With LDA, we obtain for a sheet of MoSeTe a mh* (harmonic average over directions) of 0.856 m_e.